First-principles data

1. Ir6Ti2B [P4/mmm], Pd incorporated on the Ir sublattice (13-fold site), 1-in-24 replacement: r2SCAN meta-GGA DOS within ~0.4 eV of E_F 0.369 states/eV per atom
2. TiO (titanium(II) oxide) [P-62m], Pd incorporated on the Ti sublattice (6-fold site), 1-in-18 replacement: vdW-DF2 DOS within ~0.4 eV of E_F 0.305 states/eV per atom
3. MgScPt4Si2 [Amm2], neutral Si vacancy (9-fold site), 24-atom cell: mBEEF DOS within ~0.4 eV of E_F 0.340 states/eV per atom
4. AlTiLaGe2 [I-4m2], neutral Ti vacancy, periodic cell with 25 atoms: HSE06 hybrid DFT DOS within ~0.4 eV of E_F 0.466 states/eV per atom
5. GeSi6C [R3m], P substituting for Ge, 1 in 4: optPBE-vdW DOS within ~0.4 eV of E_F 0.124 states/eV per atom
6. Sc5Rh6Ga [Immm]: GAM DOS within ~0.4 eV of E_F 0.341 states/eV per atom
7. BaCa3Al8 [P3m1], Ti substituting for Ca (next to 12 Al, 3 Ba and 1 Ca), 1 in 9: TM DOS within ~0.4 eV of E_F 0.519 states/eV per atom, degree of spin polarisation around E_F -0.06 %, total spin magnetic moment of the cell 0.993 μ_B, maximum spin magnetic moment on a single atom 0.729 μ_B
8. Y4Rh3Pd [P4/mmm], neutral Rh vacancy (site 1 of 3), 32-atom cell: optB88-vdW DOS within ~0.4 eV of E_F 0.521 states/eV per atom
9. Sn6AsP2Se6 [C2/m]: r2SCAN+D3(BJ) DOS within ~0.4 eV of E_F 0.226 states/eV per atom
10. Ca2Ni3CuGa4 [P-4m2], neutral Ni vacancy (4-fold site), 30-atom cell: DFT-LDA DOS within ~0.4 eV of E_F 0.549 states/eV per atom
11. Mg6ZnGa [C2/m], neutral Mg vacancy (next to 1 Ga, 10 Mg and 1 Zn), 32-atom cell: DFT (PBEsol) DOS within ~0.4 eV of E_F 0.408 states/eV per atom
12. Ba2Pd4ZnAs3 [P-4m2], neutral As-on-Pd antisite (site 1 of 3), 30-atom cell: DFT (PBEsol) DOS within ~0.4 eV of E_F 0.452 states/eV per atom
13. MoTi2CrN4 [P3m1], Co incorporated on the Cr sublattice, 1-in-4 replacement: HSE06 hybrid DFT DOS within ~0.4 eV of E_F 0.259 states/eV per atom, degree of spin polarisation around E_F 2.27 %, total spin magnetic moment of the cell 8.229 μ_B, maximum spin magnetic moment on a single atom 2.277 μ_B
14. TiHfN [P3m1]: r2SCAN+SOC DOS within ~0.4 eV of E_F 0.703 states/eV per atom
15. Ta2ScSr3O9 [P-3m1], neutral Sc antisite on the Sr site (site 2 of 2), periodic cell with 30 atoms: DFT-LDA DOS within ~0.4 eV of E_F 0.186 states/eV per atom
16. Cd2Sc25N27 [R-3m], widely separated impurity pair: DFT (PBEsol) DOS within ~0.4 eV of E_F 0.217 states/eV per atom, pair binding energy (negative = bound) -0.019 eV
17. NiRhCaSi2 [I-4m2], neutral Rh antisite on the Si site, periodic cell with 25 atoms: DFT (PBEsol) DOS within ~0.4 eV of E_F 0.526 states/eV per atom
18. Mo2W4VTa [P-4m2]: vdW-DF-cx DOS within ~0.4 eV of E_F 0.462 states/eV per atom
19. CoTa2 [I4/mcm], Hf incorporated on the Ta sublattice, 1-in-16 replacement: r2SCAN+SOC DOS within ~0.4 eV of E_F 0.876 states/eV per atom
20. InZnTi4N2 [P-6m2], S incorporated on the N sublattice, 1-in-8 replacement: HSE03 DOS within ~0.4 eV of E_F 0.371 states/eV per atom
21. Ir6MnTi5 [P2/m]: DFT (PBEsol) (remark: not the ground state) DOS within ~0.4 eV of E_F 0.782 states/eV per atom, degree of spin polarisation around E_F -12.58 %, maximum spin magnetic moment on a single atom 3.238 μ_B
22. NbW3S4Te4 [Pm], Fe substituting for W (next to 1 S), 1 in 6: r2SCAN meta-GGA DOS within ~0.4 eV of E_F 0.308 states/eV per atom, degree of spin polarisation around E_F 18.87 %, total spin magnetic moment of the cell 1.543 μ_B, maximum spin magnetic moment on a single atom 2.497 μ_B
23. Bi2FeGd6 [P-62m], Sn incorporated on the Bi sublattice, 1-in-6 replacement: DFT (PBEsol) (remark: doubtful) DOS within ~0.4 eV of E_F 2.181 states/eV per atom, degree of spin polarisation around E_F -49.11 %, total spin magnetic moment of the cell 131.8 μ_B, maximum spin magnetic moment on a single atom 7.315 μ_B
24. TiAl3-type Pd3In [I4/mmm], W substituting for Pd (site 2 of 2), 1 in 24: BEEF-vdW DOS within ~0.4 eV of E_F 0.523 states/eV per atom
25. InRuNb6 [Pm-3], Cu incorporated on the Ru sublattice, 1-in-4 replacement: r2SCAN meta-GGA DOS within ~0.4 eV of E_F 0.852 states/eV per atom
26. BiGaNi5 [P4/mmm]: HSE06 hybrid DFT DOS within ~0.4 eV of E_F 0.270 states/eV per atom
27. Cu5Co5Ru2 [P3m1]: OFR2 DOS within ~0.4 eV of E_F 0.829 states/eV per atom, degree of spin polarisation around E_F -22.46 %, maximum spin magnetic moment on a single atom 1.723 μ_B
28. C15 Cr2Nb [Fd-3m], Ga incorporated on the Nb sublattice, 1-in-8 replacement: HISS DOS within ~0.4 eV of E_F 0.461 states/eV per atom
29. Mo2Nb2CN3 [P3m1], vanadium incorporated on the Nb sublattice (site 2 of 2), 25% V doping: optB88-vdW DOS within ~0.4 eV of E_F 0.469 states/eV per atom
30. Ca2CuGe2 [C2/m], Ta substituting for Ca (11-fold site), 1 in 12: rev-vdW-DF2 DOS within ~0.4 eV of E_F 0.337 states/eV per atom
31. SnPd14Ti [P4/mmm], neutral Pd vacancy (site 2 of 5), periodic cell with 32 atoms: r2SCAN meta-GGA DOS within ~0.4 eV of E_F 0.958 states/eV per atom
32. AlGa2NiRu2Ti3 [Amm2]: rSCAN DOS within ~0.4 eV of E_F 0.615 states/eV per atom